Simulation summary

With GGA-PBEsol, we obtain for the (100) surface plane of SrTiIr (P4/nmm) (10.7-Å-thick slab) an E_surf of 1.2 J m⁻².
Calculations on ordered Ta0.25Nb0.75O2 (Immm) with GGA-PBEsol yield a lowest Γ-point phonon frequency excluding acoustic modes (imaginary reported as negative) of 103.2 cm⁻¹.
With rVV10, we obtain for a sheet of SnGeS2Se2 (P21/m) (4 layers) (remark: doubtful: the gap is so narrow that the bands may be inverted) a harmonic average of the effective mass of holes over crystal directions of 0.479 m₀.
With LDA, we obtain for the (110) surface plane of NbMnFeAl (F-43m) (6.2-Å-thick slab) a computed energy band gap of 0.0 eV.
With r2SCAN+SOC, we obtain for Pb_{In} (site 2 of 4) in In4NAs3 (P2_1) (1/16 substitution) (remark: doubtful: it includes the strain energy of another functional's geometry) an energy of substitution of 0.7 eV.
Calculations on V_{Al}^{0} (site 3 of 3) in ScAl2N3 (P-6m2) (48-atom simulation cell) with MS-PBEl (remark: doubtful: the moment doesn't fit the electron count, so bands are partly filled on this k-mesh) yield a computed maximum gap around the Fermi energy of 2.657 eV and a computed highest occupied to lowest unoccupied eigenvalue gap of 0.000 eV.
With r2SCAN+SOC, we obtain for a neutral Sn interstitial in Mg4GaSn3 (P4/mmm) (32-atom cell) (remark: doubtful) a D(E) averaged from about 0.4 eV below to about 0.4 eV above EF of 0.406 states/eV per atom.
Calculations on Pb_{Al} in Zr2ZnAl (I4/mmm) (1/8 substitution) with HSE yield a D(E) averaged from about 0.4 eV below to about 0.4 eV above EF of 0.602 states/eV per atom.
With LAK, we obtain for TaW4Mo3 (Pmmm) a D(E) averaged from about 0.4 eV below to about 0.4 eV above EF of 0.389 states/eV per atom.
Calculations on a neutral Hg vacancy (site 2 of 2) in CdHg3Te4 (P-4m2) (32-atom cell, from the pure elements) with r2SCAN+D4 yield an E_f of 1.6 eV.
Calculations on W_{Mo} in Ta2Mo (C2/m) (1/12 substitution) with r²SCAN yield a D(E) averaged from about 0.4 eV below to about 0.4 eV above EF of 0.826 states/eV per atom.
With HSE, we obtain for the (11-20) surface plane of MgCdSTe (R3m) (8.6-Å-thick slab) an average nearest-neighbour interatomic distance of 2.529 Å, a z_max − z_min of the slab's atomic positions of 7.576 Å and a shortest interatomic distance d_min of 2.367 Å.